DFT results

According to PET-OMat-S (machine-learned potential), Ga4NP2Sb (Pmm2) has a volume of 20.2 Å³ per atom.
According to r2SCAN, AlGaTe3 (Cc) has a volume of 32.5 Å³ per atom.
According to LDA, Ag₂NaKC₄N₄ (P2/m, no. 10) (at 6 gigapascals) has a volume of 13.7 Å³ per atom.
According to r2SCAN, Ga₄SrBa₃Si₄ (P6̄m2, no. 187) has a volume of 26.1 Å³ per atom.